Calculations on the (010) surface of Sc4HfN5 in Immm with r2SCAN yield a WF of 2.29 eV.